First-principles data

- amorphous In-Ga-Zn-O (In:Ga:Zn = 1:1:4), Zn atom (bonded to 4 O at 1.93 to 2.00 Å), defect-free, quenched sample 4: DFT (r2SCAN) (remark: such values missed their lab check; a learned potential made the glass; the sign means little, as η is near 1) zinc-67 quadrupolar coupling C_Q 9.5 MHz, electric field gradient asymmetry parameter 0.97
- Ti3AlC(001)/m-HfO2(001)/Ti3AlC(001) stack, Al on Hf's site (2.8 Å into the monoclinic HfO2(001) from the electrode's outer plane; nearest its centre are Al at 0.0 Å, O at 1.8 Å and O at 1.8 Å) in a stack: PBEsol on r2SCAN geometries (remark: atoms' shifts narrowly missed their lab check; one small model of the interface; the stack's own moments are left out) initial-state O 1s binding energy shift due to the defect, for a single atom 3.3 Å from the defect centre -0.09 eV, initial-state Ti 2p binding energy shift due to the defect, for a single atom 3.3 Å from the defect centre 0.23 eV, defect-induced chemical shift of the hafnium 4f binding energy (initial state, one atom, lower-valued of 2 environments at 3.4 Å from the defect centre) -0.08 eV, initial-state Hf 4f BE shift due to the defect for the atom with the higher of 2 distinct values 3.4 Å from its center -0.02 eV, initial-state Al 2p binding energy shift due to the defect, for a single atom 3.5 Å from the defect centre -0.01 eV, initial-state Ti 2p binding energy shift due to the defect, for a single atom 3.5 Å from the defect centre -0.02 eV